1. CuC₁₀N₂H₈Br₄ (P1̄): r²SCAN+rVV10 magnitude of the Cu quadrupole coupling constant 22.0 MHz, highest Cu NQR frequency 11.2 MHz